First-principles data

PBEsol ΔSCF on r²SCAN+rVV10 geometries run on pristine (0001) facet of α-phase Al₂O₃, surface Al atom (bonded to 3 O and H; 0.4 Å above the adsorbate-free surface's top heavy atom) beside intact adsorbed SiHCl3, surface coverage 0.73 nm⁻² (remark: its lab check passed, but had no case like this; its calibration, in a metal, may not carry over; at best metastable, as a reacted form is lower; a bond of the surface opens) finished: Al 2p3/2 core ionization energy (relative to the vacuum level of the surface with no adsorbate, calibrated using one experimental peak) = 78.87 eV
HSE06-D3(BJ)//r²SCAN+rVV10 run on HfF₄ (100), reaction Hf(OCH3)* + F* + Si(CH3)3(OCH3)(g) → Hf(OCH3)2* + SiF(CH3)3(g) at a top Hf atom (originally bonded to 6 F), surface area of 1.52 nm² per cell (remark: not checked against measurements; a state may be metastable) finished: energy of reaction for ligand uptake = -0.28 eV
scalar-relativistic ωB97M-V run on free pair of neutral hydrogen and lithium atoms, classical trajectories on the repulsive branch of the lowest potential curve found, at the stated c.m. energy (remark: not checked against measurements) finished: momentum-transfer cross section at 100 eV = 0.213 Å², momentum-transfer cross section at 300 eV = 0.0568 Å²
optB88-vdW on rev-vdW-DF2 geometries run on unmodified TiN (100) surface, ordered monolayer of the thiol C8H18S (R-SH → RS* + ½ H2, R = octyl), molecular coverage 3.2 nm⁻², 2 per periodic cell (remark: not checked against measurements) finished: reaction energy per molecule relative to the uncoated surface and gas-phase molecules (negative = favorable) = -2.04 eV
r²SCAN+rVV10//rev-vdW-DF2 run on the reaction Al(CH3CH(CH2)CH3)2* + CuI* → Al(CH3CH(CH2)CH3)2I* + Cu* on Al-terminated θ-CuAl2(001) (remark: this method puts whole depositions too far uphill; the surface itself rearranges) finished: ΔE of reaction with adsorbates at infinite separation = -0.13 eV
CCSD(T)//PBE0-D3(BJ) run on gas-phase reaction InH2(OMe) → InH + MeOH (remark: not checked against measurements) finished: enthalpy of activation at 298 K (one step) = 176.7 kJ mol⁻¹
rev-vdW-DF2 run on CH₃NC(CH₂)O adsorbed on the Ru(10-11) surface (remark: this method missed its lab check) finished: formation energy referenced to gas-phase CH₄, H₂O, NH₃ and H₂ = 1.86 eV
HISS run on water interstitial (H2O or 2 OH) in amorphous In-Ga-Zn oxide of atomic ratio In:Ga:Zn = 5:1:3, at a site beside a void where it rests at charge 0 as two hydroxyls, with O bonded to In at 2.15 Å, In at 2.31 Å, and O bonded to Zn at 2.25 Å, In at 2.35 Å, In at 2.42 Å (remark: a learned potential made the glass; not checked against measurements, and a related check on crystals missed; one site in one model; includes a lasting rearrangement of the glass) finished: relative energy of the two-OH form (intact molecule taken as zero) = -1.24 eV
PBEsol on HSE06 geometries run on 4H-SiC, point defect Tiᵢ, 4H polytype, charge +2, spin 1, about C3v symmetry, nucleus: Si with 4 C at 1.78 to 2.05 Å and 1 Ti at 2.22 Å, 2.22 Å from the atom with the most spin, mean of 3 alike finished: Voronoi spin population of the atom = 0.057 electrons
r²SCAN+rVV10 + spin-orbit coupling run on vacancy on the Mo sublattice paired with a neighbouring H adatom in free-standing monolayer 2H-MoTe₂ (remark: the same atoms are lower as another defect; such values missed their lab check) finished: acceptor ionization energy (0/-) = 0.64 eV, trap depth Ec − Et (0/-) = 0.39 eV, charge-state transition energy E(0/-1) on the absolute vacuum scale = -4.30 eV, trap level Et − Ev (-/2-) = 1.32 eV, trap depth Ec − Et (-/2-) = -0.29 eV, charge-state transition energy E(-1/-2) on the absolute vacuum scale = -3.62 eV
r²SCAN+rVV10 run on fluorinated β-Ga₂O₃(010), θ(F) = 11.6 nm⁻², ligand transfer F* + AlCl2(CH3) → Cl* + AlFCl(CH3), which hands Cl to a top Ga atom (originally bonded to 3 F and 2 O), surface area of 1.37 nm² per cell (remark: the surface is metastable, as it has a lower form) finished: transition-state Bader charge of the reacting F atom = -0.83 e, transition-state Bader charge of the reacting Al atom = 2.47 e, transition-state Bader charge of the reacting Cl atom = -0.63 e
r²SCAN+rVV10 run on a-HfO₂ (6.7 OH/nm²), MoO2Cl2 adsorbed on a full inhibitor layer of acetic acid (bound by AcOH + OH* → C2H3O2* + H2O; 6.7 per nm²), A = 1.19 nm² per cell (remark: not checked against measurements; one patch of a glass that a learned potential made) finished: molecular adsorption energy (negative if bound) = -1.10 eV
ωB97M(2)//PBE0-D3(BJ) run on gas-phase reaction SiH3(NHEt) → SiH3(NH2) + C2H4 (remark: not checked against measurements) finished: enthalpy of activation at 298 K (one step) = 298.3 kJ mol⁻¹
DFT-HSE06 run on α-AlF3 (R-3c), Y on Al's site finished: highest stable charge q = 1 e, lowest stable charge state = 0.00 e
scalar-relativistic r²SCAN run on an isolated pair of neutral H and Ir atoms, lowest electronic state found, the interaction energy over the bare nuclei's repulsion (remark: not checked against measurements) finished: screening function of the repulsive pair potential at 0.3 Å = 0.139, screening function of the repulsive pair potential at 0.35 Å = 0.111, screening function of the repulsive pair potential at 0.4 Å = 0.0902
ωB97M-V//r²SCAN+rVV10 run on SiH2(NMe2)2 adsorbed on bare Si(100), with buckled dimers (p(2×2)), non-dissociative adsorption, θ = 0.85 nm⁻² (remark: the same calculation in r2SCAN+rVV10 missed its lab check; partly dissociated, with a bond stretched by over 18%) finished: E_ads (negative for stable adsorption) = -2.87 eV
transition-state theory on rev-vdW-DF2//r²SCAN+rVV10 run on clean (110) facet of Mo, reaction Hf(OiPr)4 → C12H27HfO4* + H* (by C-H scission; Hf(OiPr)4 = tetraisopropoxohafnium), cell footprint 1.54 nm², gas pressure set to 10 Pa (remark: this method missed its lab check on sticking probabilities; with estimated vibrations) finished: log10(r_net / s⁻¹) per site at 150 °C, competing reactions neglected = 4.1, log10(r_net / s⁻¹) per site at 250 °C, competing reactions neglected = 4.1, log10(r_net / s⁻¹) per site at 350 °C, competing reactions neglected = 4.0, log10(r_net / s⁻¹) per site at 450 °C, competing reactions neglected = 4.0
r²SCAN+rVV10 run on free-standing (111) slab of polar orthorhombic (Pca21) Hf₀.₅Zr₀.₅O₂ with 5 cation layers, spontaneous polarization along c, Hf and Zr on alternating atomic planes, 2:1 F-for-O exchange, 1 O replaced per 45 Å² of each surface (remark: not checked against measurements) finished: mean bond length of F bound to 1 cation (at the polarization's positive face) = 1.91 Å, mean Bader charge of F bound to 1 cation (at the polarization's positive face) = -0.70 e, mean d(M–F_2c) at the P⁺ surface = 2.17 Å, mean QTAIM charge of F with 2 nearest-neighbour cations at the polarisation's positive face = -0.78 e, mean d(M–O_3c) at the P⁺ surface = 2.14 Å, mean QTAIM charge of O with 3 nearest-neighbour cations at the polarisation's positive face = -1.32 e
r²SCAN+rVV10 run on polar orthorhombic (Pca21) HfO2 with Gd on 12.5% of the cation sites and Nb on 12.5% of the cation sites, stress-free, one quasi-random Hf24Gd4Nb4O64 cell, single domain, axis 1 the long one and 3 along the polarization as counted from fluorite finished: clamped-ion piezoelectric constant e33 = 0.63 C/m², ion-relaxation contribution to e33 = -2.47 C/m², clamped-ion elastic stiffness C33 = 436 GPa
PBEsol ΔSCF on r²SCAN+rVV10 geometries run on CoSi₂(111) (bare, Si-Co-Si termination), Cl atom (bonded to Ta; Cl-Ta 2.36 Å) of intact adsorbed TaCl5, surface coverage 0.91 nm⁻² (remark: its lab check passed, but had no case like this; at best metastable, as a reacted form is lower; a charge-transfer final state, so the main line may lie higher) finished: BE(Cl 2p3/2) relative to the Fermi edge with single-line experimental calibration = 197.84 eV
scalar-relativistic CCSD(T) run on free pair of neutral iodine and xenon atoms, b = 0 trajectory on the lowest electronic state found, as a function of relative translational energy (remark: not checked against measurements) finished: r_min at 1 eV = 2.729 Å, r_min at 3 eV = 2.422 Å, r_min at 10 eV = 2.062 Å, r_min at 30 eV = 1.713 Å, r_min at 100 eV = 1.346 Å, r_min at 300 eV = 1.038 Å
transition-state theory on HSE06-D3(BJ)//r²SCAN+rVV10 run on a-SiO₂ (4.1 OH/nm²), H2 adsorbed on a full inhibitor layer of 2,2,6,6-tetramethyl-3,5-heptanedione (enol) (bound by Hthd + OH* → C11H19O2* + H2O; 1.4 per nm²), cell footprint 1.45 nm², gas pressure set to 10 Pa (remark: r2SCAN+rVV10 missed its lab check on layers' densities and losses; one patch of a glass that a learned potential made; the reference surface relaxed to a lower form; the slab has a lower form) finished: log10(θ) at adsorption-desorption equilibrium for the intact molecule, 250 °C, reactions ignored = -8.6
transition-state theory on HSE06-D3(BJ)//r²SCAN+rVV10 run on hydroxylated monoclinic ZrO2(-111), with 4.5 bridging OH per nm², reaction Ru(dmbd)(CO)3 → RuC9H10O3* (in which its C bonds to the surface's O; Ru(dmbd)(CO)3 = tricarbonyl(2,3-dimethylbutadiene)ruthenium), 1.33 nm² cell, gas at 10 Pa (remark: r2SCAN+rVV10 missed its lab check on sticking probabilities; with estimated vibrations) finished: kB T² d ln k/dT for the reaction from the adsorbed state at 250 °C = 1.06 eV, base-10 logarithm of the unimolecular rate constant from the adsorbed state in s⁻¹ at 250 °C = 0.5, log10(k_rev/s⁻¹) at 250 °C = 2.7, log10 of the gross forward rate per site in s⁻¹ at 250 °C, not corrected for the reverse reaction = -3.6
r²SCAN-D4/SMD//B3LYP-D4 run on solution-phase Si-Si bond oxidation of SiH(SiH₃)(OH)-SiH₃ (Si cluster model, oxidizer: H₂O₂, solvent: water), extra explicit H2O: 3, etchant: 1 mol/L, mechanism: one-step oxidation (remark: this method missed its lab check; a lower path may exist) finished: Gibbs energy of activation at 25 °C taken as the largest increase from the reactants or any preceding minimum = 63.5 kJ mol⁻¹, log10 of the per-bond transition state theory rate in s⁻¹ at 25 °C in 1 M etchant = 1.7
r²SCAN+rVV10 run on NH₂/H-terminated AlN(10-10) (one NH₂ per surface Al, one H per surface N), reaction N-H* + BCl3 → N-BCl2* + HCl (first ligand exchange), in-plane supercell area of 0.93 nm² finished: outward dipole moment change Δμ per cell after the reaction step, relative to the surface before it, excluding any gas-phase product = -0.40 e Å
DFT-PBEsol run on the Σ3 (441)/(225)[1-10] asymmetric tilt grain boundary in CsCl-type RuAl (remark: not checked against measurements) finished: grain boundary energy = 1.570 J/m2
HSE06-D3(BJ)//r²SCAN+rVV10 run on otherwise hydrogen-terminated Ge(110) surface, reaction Si3H8(g) → Si2H5* + SiH3* (dissociative adsorption) at two bonded surface atoms (bare Ge and bare Ge), A = 1.36 nm² per surface cell (remark: not checked against measurements) finished: reactant adsorption energy (negative if bound) = -0.77 eV, reaction energy ΔE, separated reactants → product = -2.28 eV
optB88-vdW//rev-vdW-DF2 run on SiI₄ bound to the Si-terminated (210) face of TiSi (unit cell with b < c < a) (remark: the same calculation in rev-vdW-DF2 missed its lab check; an adsorbate has partly split; some starts fell apart, so it may be short-lived) finished: adsorption energy (negative values indicate binding) = -2.97 eV, ΔE_form with HI, SiH₄ and H₂ gases as the energy reference = -5.71 eV
r²SCAN+rVV10 run on layered hexagonal (held flat) Al0.83Sc0.17N with Lu on 8.33% of the cation sites, stress-free, one quasi-random Al36Sc8Lu4N48 cell (remark: not checked against measurements) finished: energy difference from the wurtzite phase, E − E_wurtzite = 137.7 meV per formula unit
HSE06 at r²SCAN's lattice run on Si₂N₂O (Cmc2₁), point defect P_Si, defect charge +1, C1 point symmetry finished: P–O bond length at the defect = 1.558 Å
DFT-r2SCAN run on amorphous In-Zn oxide (In:Zn = 1:1), O atom (bonded to 2 In and 1 Zn; 3.70 Å from the defect) at interstitial H (charge -1; as H on metal; nearest metals Zn at 1.7 Å, Zn at 1.8 Å, In at 2.8 Å, Zn at 2.9 Å and Zn at 3.1 Å) (remark: not checked against measurements; a learned potential made the glass; usually not the lowest form at this charge; without the cell's charged background, about 0.2 eV higher per unit of positive charge; with the core hole its sign may differ) finished: initial-state contribution to the O 1s binding energy shift from the average over O atoms in the defect-free film = -0.84 eV, initial-state O 1s core-level shift (CLS) from the same atom's binding energy in the pristine structure = -0.06 eV
DFT-r2SCAN run on an O vacancy with added 2 H near the interface of amorphous HfO2 on amorphous InGa3Zn2O8, 1.4 Å into the amorphous InGa3Zn2O8 from interface 1 (remark: one site in one model; includes a wider rearrangement of the stack; the passivant doesn't stay bonded at the defect; not checked against measurements) finished: binding energy against dissociation into 2 free H atoms (positive = bound), with charge 0 conserved = 4.30 eV